DFT results

crystal & space group & case & theory & remark & result \\
\hline
Ga$_{2}$Au$_{3}$Ba & P6/mmm & Pt$_\text{Au}$, 1 in 18 & r²SCAN & - & ΔE$_{sub}$ -0.63 eV \\
Nb$_{2}$TiC$_{2}$ & C2/c & Si$_\text{C}$, 1 in 12 & HSE06 & doubtful: it includes the strain energy of another functional's geometry & ΔE$_{sub}$ 3.48 eV \\
Cs2OsO2F4 & C2/m & (010) surface, 6.3 Å film & HSEsol+SOC & - & computed energy gap 3.13 eV \\
sulphotsumoite (Bi$_{3}$Te$_{2}$S) & - & Nb$_\text{Bi}$ (next to 3 S), 1 in 18 & r²SCAN & doubtful: it includes the strain energy of another functional's geometry & ΔE$_{sub}$ -0.42 eV \\
ScY$_{5}$As$_{3}$Te$_{3}$ & Cm & - & WC & doubtful: it includes the strain energy of another functional's geometry & formation energy from the elements -1.57 eV per atom \\
AlGa$_{6}$As$_{7}$ & I$\bar{4}$m2 & S$_\text{As}$ (site 4 of 4), 1 in 14 & PET-OMat-S (machine-learned potential) & - & ΔE$_{sub}$ -0.14 eV \\
Al$_{4}$PdPt$_{3}$Ca$_{2}$ & P$\bar{4}$m2 & neutral Vac$_\text{Pd}$, 40-atom cell & PBEsol & - & electronic density of states near the Fermi level (within about 0.4 eV) 0.465 states/eV per atom \\
CdPb$_{2}$S$_{3}$ & Immm & - & evGW0@r2SCAN & - & computed largest gap near E$_{F}$ 1.313 eV; computed HOMO-LUMO gap 1.313 eV \\
Ga$_{2}$Ti$_{6}$N & P4/mmm & - & r²SCAN & - & electronic density of states near the Fermi level (within about 0.4 eV) 0.995 states/eV per atom \\
ordered Mg$_{0.5}$Cd$_{0.5}$S$_{0.75}$Se$_{0.25}$ & P3m1 & Cl$_\text{S}$ (site 2 of 3), 1 in 12 & HSE06 & - & computed largest gap near E$_{F}$ 2.127 eV; computed HOMO-LUMO gap 0.000 eV \\
Sn$_{2}$CdPbS$_{4}$ & Pm & - & HISS & - & electron effective mass 0.23 m_e \\
Ni$_{2}$PdPtFe$_{2}$ & P4/mmm & (110) face, 3.7 Å film & r²SCAN & - & average nearest-neighbor distance ⟨d$_{NN}$⟩ 2.417 angstrom; geometric slab thickness excluding atomic radii 1.932 angstrom; minimum distance between any two atoms 2.326 angstrom \\